Simulation summary

Sb-substituted 3C-SiC (F-43m, 1.56% of the C sublattice, dopant concentration 7.6×10²⁰ cm⁻³), neutral dopants in a periodic supercell, undoped r2SCAN lattice parameters, without SOC by DFT (r2SCAN) (remark: the same calculation in HSE06 missed its lab check) → optical mass m_opt of the unperturbed host bands filled to the same electron concentration 0.343 mₑ, unscreened ħω_p (undoped host, rigid bands, same electron concentration) 1.74 eV